{"compound": "PtAl", "space_group": "P2_13", "method": "DFT-r2SCAN", "bulk density of states at the Fermi level [states/(eV atom)]": 0.136}
{"compound": "titanium disilicide (TiSi2)", "space_group": "Fddd", "method": "PBEsol on rescaled r²SCAN geometries", "bulk density of states at the Fermi level [states/(eV atom)]": 0.380}
{"compound": "copper (Cu)", "space_group": "Fm-3m", "method": "DFT-r2SCAN", "bulk density of states at the Fermi level [states/(eV atom)]": 0.282}
{"compound": "TiN", "space_group": "Fm-3m", "method": "RPBE on rescaled r²SCAN geometries", "bulk density of states at the Fermi level [states/(eV atom)]": 0.440}
{"compound": "rhodium silicide (RhSi)", "space_group": "P2_13", "method": "DFT-r2SCAN", "bulk density of states at the Fermi level [states/(eV atom)]": 0.126}
{"compound": "nickel disilicide (NiSi2)", "space_group": "Fm-3m", "method": "RPBE on rescaled r²SCAN geometries", "bulk density of states at the Fermi level [states/(eV atom)]": 0.300}
{"compound": "tungsten disilicide (WSi2)", "space_group": "I4/mmm", "method": "DFT-r2SCAN", "bulk density of states at the Fermi level [states/(eV atom)]": 0.0638}
{"compound": "Al3Ti", "space_group": "I4/mmm", "system": "D022 structure", "method": "RPBE on rescaled r²SCAN geometries", "bulk density of states at the Fermi level [states/(eV atom)]": 0.438}
{"compound": "tungsten carbide (WC)", "space_group": "P-6m2", "method": "RPBE on rescaled r²SCAN geometries", "bulk density of states at the Fermi level [states/(eV atom)]": 0.151}
{"compound": "scandium trialuminide (Al3Sc)", "space_group": "Pm-3m", "method": "PBEsol on rescaled r²SCAN geometries", "bulk density of states at the Fermi level [states/(eV atom)]": 0.310}
{"compound": "Ru", "space_group": "P63/mmc", "method": "RPBE on rescaled r²SCAN geometries", "bulk density of states at the Fermi level [states/(eV atom)]": 0.845}